Simulation summary

r2SCAN+rVV10 run on originally adsorbate-free NiSi(010) (space group setting Pnma, shortest cell edge b) after an uptake of 7.1 Br atoms/nm², 1.13 nm^2 surface supercell (remark: a rebuilt layer, which a real surface needn't reach; from a provisional projection; the starting surface has a lower form) finished: mean ICOHP per Br–Si bond, added Br with 1 Si neighbours = -5.57 eV, ICOBI bond index of the Br–Si bonds, averaged over added Br with Si coordination number 1 = 0.80